[r²SCAN+rVV10] monoclinic TaON(100) on a cubic C(100) substrate: ideal work of separation (W_sep) = 3.41 J/m^2, shortest interatomic distance across the interface = 1.43 Å, interfacial dipole = -0.568 eV
[r²SCAN+rVV10] P42/mnm RuO2(110) on Immm V3B4(110): ideal work of separation (W_sep) = 3.77 J/m^2, shortest interatomic distance across the interface = 1.42 Å, contact potential difference = 0.679 eV
[r²SCAN+rVV10] cubic SrTe(100) on a cubic CaO(100) substrate: ideal work of separation (W_sep) = 0.576 J/m^2, shortest interatomic distance across the interface = 2.68 Å, interfacial dipole = 1.17 eV
[r²SCAN+rVV10] body-centered tetragonal In(101) on a cubic Cu₃TaSe₄(110) substrate (remark: this method failed a lab check: work of separation): ideal work of separation (W_sep) = 0.763 J/m^2
[r²SCAN+rVV10] P-3m1 HfS2(0001) on P-6m2 InSe(0001): ideal work of separation (W_sep) = 0.240 J/m^2, shortest interatomic distance across the interface = 3.52 Å, interfacial dipole = 0.0976 eV
[r²SCAN+rVV10] fcc Cu(100) on a ferroelectric orthorhombic HfO₂(100) substrate (remark: this method failed a lab check: work of separation): ideal work of separation (W_sep) = 1.14 J/m^2
[r²SCAN+rVV10] tetragonal AgAlSe₂(101) on a hexagonal MoTe₂(0001) substrate: ideal work of separation (W_sep) = 0.267 J/m^2, shortest interatomic distance across the interface = 3.02 Å, interfacial dipole = 0.339 eV
[r²SCAN+rVV10] Fm-3m MgSe(100) on Fm-3m NaCl(100): ideal work of separation (W_sep) = 0.684 J/m^2, shortest interatomic distance across the interface = 2.77 Å, interfacial dipole = 1.55 eV
[r²SCAN+rVV10] Fm-3m Ca(111) on Fd-3m LaMg2(111), fit 2: ideal work of separation (W_sep) = 1.28 J/m^2, shortest interatomic distance across the interface = 3.18 Å, contact potential difference = -0.867 eV
[r²SCAN+rVV10] fluorite CaF₂(110) on a rhombohedral Y₆WO₁₂(101̄1) substrate, fit 2: ideal work of separation (W_sep) = 1.54 J/m^2, shortest interatomic distance across the interface = 2.19 Å, interfacial dipole = 0.0167 eV
[r²SCAN+rVV10] hexagonal BeO(101̄0) on a trigonal SrMg₂Sb₂(101̄1) substrate, fit 2: ideal work of separation (W_sep) = 0.494 J/m^2, shortest interatomic distance across the interface = 2.18 Å, interfacial dipole = -0.428 eV
[r²SCAN+rVV10] 1T-PdTe₂(0001) on a tetragonal PbTiO₃(100) substrate (remark: this method failed a lab check: work of separation): ideal work of separation (W_sep) = 0.421 J/m^2